First-principles data

amorphous Ga-Zn oxide (Ga:Zn = 1:5), Zn atom (bonded to 4 O; 3.96 Å from the defect) at an O vacancy holding two H (charge +2; as one H on metal and a hydroxyl; the missing O was bonded to 1 Ga and 3 Zn; nearest metals Ga at 1.8 Å, Zn at 1.9 Å, Zn at 2.5 Å, Ga at 3.2 Å and Zn at 3.2 Å) by r2SCAN meta-GGA (remark: such values missed their lab check; a learned potential made the glass) → ⁶⁷Zn quadrupolar coupling constant C_Q 22.1 MHz, quadrupolar asymmetry 0.70
amorphous In-Zn oxide (In:Zn = 1:5), Zn atom (bonded to 4 O; 3.39 Å from the defect) at an O vacancy holding one H (charge +1; as H on metal; the missing O was bonded to 4 Zn; nearest metals Zn at 1.9 Å, Zn at 2.0 Å, Zn at 2.0 Å, Zn at 2.6 Å and In at 3.0 Å) by HSE06 on r²SCAN geometries (remark: such values missed their lab check; a learned potential made the glass) → ⁶⁷Zn quadrupolar coupling constant C_Q 19.3 MHz
amorphous In-Zn mixed oxide with a molar In-to-Zn ratio of 1:2, Zn atom (bonded to 3 O and 1 H; to 4 O without the defect; 1.85 Å from the defect) at an O vacancy holding one H (charge -1; as H on metal; the missing O was bonded to 4 Zn; nearest metals Zn at 1.8 Å, Zn at 1.8 Å, Zn at 2.0 Å, Zn at 2.1 Å and Zn at 2.9 Å) by HSE06 on r²SCAN geometries (remark: such values missed their lab check; a learned potential made the glass; it may ionize in a larger cell; metals trap two of the electrons, and in HSE06 such forms are almost never as stable as charge +1) → ⁶⁷Zn quadrupolar coupling constant C_Q 24.9 MHz